First-principles data

| crystal | space group | system | method | remark | mean distance to the nearest neighbour [Å] | distance between the film's outermost nuclei [Å] | shortest distance between two atoms [Å] |
|---|---|---|---|---|---|---|---|
| HfVO4 | C2/m | (100) surface, 6.0 Å film | HSE06 | - | 1.842 | 4.371 | 1.687 |
| B3PAsSb (010) | No. 8 | 8.5 Å film | r2SCAN | - | 2.002 | 7.501 | 1.901 |
| FrLiHgSe2 (100) | No. 119 | 4.4 Å film | PBEsol | - | 2.712 | 6.228 | 2.441 |
| MoMn2Al (110) | No. 225 | 6.2 Å film | r2SCAN | doubtful | 2.607 | 4.464 | 2.536 |
| NiSiO3 (001) | No. 15 | 4.9 Å film | HSE06 | - | 1.686 | 3.535 | 1.592 |
| HfCu2 (110) | No. 139 | 4.6 Å film | r2SCAN | - | 2.561 | 2.377 | 2.512 |
| NaPSe3 (100) | No. 2 | 17.6 Å film | r2SCAN | - | 2.333 | 16.51 | 2.118 |
| beta-Nb2C (10-10) | - | 6.2 Å film | r2SCAN | - | 2.095 | 4.604 | 2.026 |
| Ba4In2O (001) | No. 141 | 7.6 Å film | r2SCAN | - | 2.970 | 5.425 | 2.712 |
| SrRuPb2O6 (001) | No. 14 | 4.1 Å film | PBEsol | - | 2.006 | 3.455 | 1.753 |
| Ca2NF | Fd-3m | (001) surface, 4.9 Å film | HSE06 | - | 2.348 | 2.475 | 2.319 |
| CaAg2Sn (100) | No. 59 | 12.2 Å film | PBEsol | - | 2.929 | 9.996 | 2.825 |